Calculated properties

With LDA, we obtain for PtZrSi2 (No. 51) a cell volume per atom of 16 Å3/atom.